DFT results

DFT (PBEsol) predicts that Ba₃Zr₂NbO₉ (P4/mmm) has a crystallographic density D_x of 6.456 g/cm³, an average nearest-neighbour interatomic distance of 2.231 Å, a lattice constant a of 4.143 Å, a lattice constant c of 12.46 Å and a mean distance d_avg of the 6 nearest atoms from the Nb site of 2.052 Å.
DFT (PBEsol) predicts that Zr₄SiC (Imma) (-0.8% biaxial strain in the (001) plane) has a distance from Si to its farthest first-shell neighbor of 2.583 Å and an out-of-plane strain normal to (001) of 1.046 %.